DFT results

Li1 Pd1 Ti1 Tl1 [F-43m] was studied in PBEsol (remark: doubtful), where its relative permittivity ε$_{r}$ (electronic contribution, averaged over directions) equals 26.33, its lattice thermal conductivity at 300 K, averaged over x, y and z equals 6.041 W/m-K, its isotopically pure lattice thermal conductivity κ$_{pure}$ at 300 K, averaged over x, y and z equals 6.146 W/m-K and its isotropically averaged refractive index n(λ → ∞) equals 5.132.
Within PBEsol, Al1 Br3 Cs2 F3 Na1 [Fmm2] is found to have a relative permittivity ε$_{r}$ (electronic contribution, averaged over directions) of 2.707 and an isotropically averaged refractive index n(λ → ∞) of 1.645.
CaPdH4 [Immm] was studied in PBEsol, where its relative permittivity ε$_{r}$ (electronic contribution, averaged over directions) equals 7.154 and its isotropically averaged refractive index n(λ → ∞) equals 2.675.
Within r2SCAN, Ca4 Ge1 Te5 [I4/mmm] (remark: doubtful) is found to have a relative permittivity ε$_{r}$ (electronic contribution, averaged over directions) of 10.92 and an isotropically averaged refractive index n(λ → ∞) of 3.305.
Within PBEsol, Ag2 Al1 Ga1 S6 Zn2 [P1] (remark: doubtful) is found to have a relative permittivity ε$_{r}$ (electronic contribution, averaged over directions) of 6.672 and an isotropically averaged refractive index n(λ → ∞) of 2.583.
Within PBEsol, Be1 Cd2 Se1 Te2 [Imm2] (remark: doubtful) is found to have a relative permittivity ε$_{r}$ (electronic contribution, averaged over directions) of 8.282, a lattice thermal conductivity at 300 K, averaged over x, y and z of 3.424 W/m-K, an isotopically pure lattice thermal conductivity κ$_{pure}$ at 300 K, averaged over x, y and z of 3.486 W/m-K and an isotropically averaged refractive index n(λ → ∞) of 2.878.
Within PBEsol, Au1 La1 Se2 [C2/m] (on the lattice of LaAuS2) (remark: doubtful) is found to have a relative permittivity ε$_{r}$ (electronic contribution, averaged over directions) of 9.058 and an isotropically averaged refractive index n(λ → ∞) of 3.010.
Within HLE16, BaCa2SeO6 [R-3] (-1% biaxial strain in the (0001) plane) is found to have a relative permittivity ε$_{r}$ (electronic contribution, averaged over directions) of 3.329, an isotropically averaged refractive index n(λ → ∞) of 1.825 and an optical birefringence (extraordinary minus ordinary) of 0.003.
Cd1 O3 Sr2 [I4/mmm] (at 16 GPa) was studied in EV93, where its relative permittivity ε$_{r}$ (electronic contribution, averaged over directions) equals 4.320, its isotropically averaged refractive index n(λ → ∞) equals 2.079 and its optical birefringence (extraordinary minus ordinary) equals 0.006.
Hg1 Mg1 Te2 [I-42d] was studied in PBEsol (remark: doubtful), where its relative permittivity ε$_{r}$ (electronic contribution, averaged over directions) equals 8.952 and its isotropically averaged refractive index n(λ → ∞) equals 2.992.
Within r2SCAN, Br4 Cl1 Cs2 O1 Ta1 [I4mm] is found to have a relative permittivity ε$_{r}$ (electronic contribution, averaged over directions) of 3.017, an isotropically averaged refractive index n(λ → ∞) of 1.737 and an optical birefringence (extraordinary minus ordinary) of -0.118.
Within PBEsol, Al2 As1 Sb1 [P-4m2] (1 + 1 superlattice) (remark: doubtful) is found to have a relative permittivity ε$_{r}$ (electronic contribution, averaged over directions) of 11.08, a lattice thermal conductivity at 300 K, averaged over x, y and z of 37.87 W/m-K, a basal-plane (⊥ c) lattice thermal conductivity at T = 300 K of 39.49 W/m-K, a c-axis lattice thermal conductivity at 300 K of 34.63 W/m-K, an isotopically pure lattice thermal conductivity κ$_{pure}$ at 300 K, averaged over x, y and z of 38.46 W/m-K and an isotropically averaged refractive index n(λ → ∞) of 3.328.
Within PBEsol, Pb4 Se5 Sr1 [Immm] (remark: doubtful) is found to have a relative permittivity ε$_{r}$ (electronic contribution, averaged over directions) of 16.01, a lattice thermal conductivity at 300 K, averaged over x, y and z of 1.328 W/m-K, an isotopically pure lattice thermal conductivity κ$_{pure}$ at 300 K, averaged over x, y and z of 1.332 W/m-K and an isotropically averaged refractive index n(λ → ∞) of 4.001.
Within PBEsol, Br1 Cl1 O4 Pb2 Sb2 [Amm2] is found to have a relative permittivity ε$_{r}$ (electronic contribution, averaged over directions) of 6.193 and an isotropically averaged refractive index n(λ → ∞) of 2.489.
Within r2SCAN, Sr2Al2Si2P5N [P1] is found to have a relative permittivity ε$_{r}$ (electronic contribution, averaged over directions) of 8.081 and an isotropically averaged refractive index n(λ → ∞) of 2.843.
Within r2SCAN, Be1 Br3 Cs1 [Cmc2$_{1}$] is found to have a relative permittivity ε$_{r}$ (electronic contribution, averaged over directions) of 2.792 and an isotropically averaged refractive index n(λ → ∞) of 1.671.
Al1 Ga3 O6 [Pc] was studied in r2SCAN, where its relative permittivity ε$_{r}$ (electronic contribution, averaged over directions) equals 3.937 and its isotropically averaged refractive index n(λ → ∞) equals 1.984.
In the lab, unstrained SiO2 (amorphous) shows an electronic permittivity of 2.13. In the lab, unstrained SiO2 (quartz, P3121) shows a refractive index of 1.544 (optical frequencies). Within r2SCAN+D4, SiO$_{2}$ (silicon dioxide) [C2] (-1.5% uniaxial strain along [100]) is found to have a relative permittivity ε$_{r}$ (electronic contribution, averaged over directions) of 1.980 and an isotropically averaged refractive index n(λ → ∞) of 1.407.
Au1 Cs4 P2 Rb1 [R-3m] was studied in PBEsol (remark: doubtful), where its relative permittivity ε$_{r}$ (electronic contribution, averaged over directions) equals 7.336 and its isotropically averaged refractive index n(λ → ∞) equals 2.708.
Mo1 S4 Sr1 [I4$_{1}$/a] was studied in r2SCAN+D3(BJ)-ATM (remark: doubtful), where its relative permittivity ε$_{r}$ (electronic contribution, averaged over directions) equals 6.371 and its isotropically averaged refractive index n(λ → ∞) equals 2.524.
B4 C4 Ca1 Sr1 [I422] was studied in PBEsol (remark: doubtful), where its relative permittivity ε$_{r}$ (electronic contribution, averaged over directions) equals 14.53, its lattice thermal conductivity at 300 K, averaged over x, y and z equals 19.35 W/m-K, its basal-plane (⊥ c) lattice thermal conductivity at T = 300 K equals 24.93 W/m-K, its isotopically pure lattice thermal conductivity κ$_{pure}$ at 300 K, averaged over x, y and z equals 21.38 W/m-K and its isotropically averaged refractive index n(λ → ∞) equals 3.812.
Ga1 K2 Lu1 O4 [P2/m] was studied in AM05, where its relative permittivity ε$_{r}$ (electronic contribution, averaged over directions) equals 3.837 and its isotropically averaged refractive index n(λ → ∞) equals 1.959.
Cd1 O5 Zn4 [R3m] was studied in r2SCAN+D4 (remark: doubtful), where its relative permittivity ε$_{r}$ (electronic contribution, averaged over directions) equals 5.249 and its isotropically averaged refractive index n(λ → ∞) equals 2.291.
Within PBEsol, Br1 Co1 O6 Sr1 [P312] (+1% uniaxial strain along [0001]) (remark: doubtful) is found to have a relative permittivity ε$_{r}$ (electronic contribution, averaged over directions) of 7.905 and an isotropically averaged refractive index n(λ → ∞) of 2.812.